crystal	symmetry	theory	states at the Fermi level [per eV per atom]
intermetallic Nd2Zn17	R-3m	r2SCAN meta-GGA	0.20
intermetallic Zr2CuAl8	P4/mmm	r2SCAN meta-GGA	0.37
intermetallic Ca8Zn2Al	Immm	r2SCAN meta-GGA	0.69
Mn4Co8Al3Ge	R-3m	r2SCAN meta-GGA	0.42